Calculated properties

r²SCAN on HSE06 geometries gives V_Si–Oᵢ in 4H-SiC (4H polytype, charge -1, spin 1/2, on the hexagonal site of Si, about Cs symmetry, nucleus: C with 3 Si at 1.79 Å, 3.45 Å from the atom with the most spin) (remark: in a test radical the isotropic part was over 25% off the all-electron value) an isotropic ¹³C hyperfine coupling constant of 43.3 MHz and a dipolar ¹³C hyperfine coupling constant T (A∥ = a_iso + 2T) of 8.42 MHz.